Simulation summary

| Formula | Symmetry | System | Functional | Surface formation energy [J/m^2] |
|---|---|---|---|---|
| MoSiC2 | P63mc | (11-20) surface, 4.6 Å film | r2SCAN meta-GGA | 1.9 |
| ScInN2 | R-3m | (10-10) surface, 4.7 Å film | PET-OMAD-S (machine-learned potential) | 2.6 |
| trigonal AuCu3Sn4 | P-3m1 | (10-10) slab, 3.6-Å-thick slab | DFT (PBEsol) | 0.7 |
| Heusler Ru2TiSn | Fm-3m | (110) slab, 4.4-Å-thick slab | DFT (PBEsol) | 2.1 |